Calculations on the reaction [C4H9S]* + ZrCp(NMe2)3 → NMe2* + [C4H9S]Zr(C5H5)(NMe2)2 (ZrCp(NMe2)3 = (cyclopentadienyl)tris(dimethylamido)zirconium) at a full inhibitor layer of butanethiol (bound by BuSH → C4H9S* + ½ H2; 5.6 per nm²), less one molecule per cell, on bare TiN(100) (1.78 nm² cell, gas at 10 Pa) with transition-state theory on r2SCAN+rVV10 (remark: not checked against measurements; from a constrained structure, not a true saddle; the reference layer relaxed to a lower form; with estimated vibrations) yield a base-10 logarithm of the reactive sticking coefficient, 250 °C of -49.1.
Calculations on the reaction [C5H7O2]* + Mo(C6H6)2 → [C5H7O2]Mo(C6H6)* + C6H6 at a full inhibitor layer of acetylacetone (enol) (bound by Hacac → C5H7O2* + ½ H2; 2.7 per nm²) on clean (110) surface of tungsten (lateral cell area 1.48 nm², under 10 Pa of gas) with transition-state theory on rev-vdW-DF2//r2SCAN+rVV10 (remark: not checked against measurements; a structure isn't fully relaxed; from a constrained structure, not a true saddle; with estimated vibrations) yield a base-10 logarithm of the reactive sticking coefficient, 250 °C of -19.0.